First-principles data

amorphous SiO2 with a monoclinic HfO2(001) overlayer, O vacancy (charge +2; 0.6 Å into the amorphous SiO2 from the interface; nearest its centre are Hf at 2.1 Å, O at 2.2 Å and O at 2.4 Å) in a stack; PBEsol on HSE06 geometries (remark: atoms' shifts narrowly missed their lab check; one small model of the interface); defect-induced Hf 4f BE shift in the initial-state approximation (one atom, 2.1 Å from the defect center) 0.92 eV; defect-induced O 1s BE shift in the initial-state approximation (one atom, 2.2 Å from the defect center) 1.15 eV; initial-state O 1s core-level shift (CLS) in binding energy due to the defect for a single atom at 2.4 Å from its centre (lower in value of 2 inequivalent sites there) 0.82 eV; defect-induced initial-state O 1s binding-energy shift for one atom 2.4 Å from the defect center (higher-valued of 2 site types at that distance) 1.49 eV; defect-induced Si 2p BE shift in the initial-state approximation (one atom, 2.6 Å from the defect center) 1.27 eV; defect-induced O 1s BE shift in the initial-state approximation (one atom, 2.7 Å from the defect center) 0.73 eV